| crystal | space group | functional | remark | ΔE_mix vs. C2/c Sr₃Al₂P₄ and C2/c Sr₃Al₂As₄ [meV/atom] |
|---|---|---|---|---|
| Sr₆Al₄AsP₇ | P1, #1 | HISS | doubtful: it includes the strain energy of another functional's geometry | -3.164 |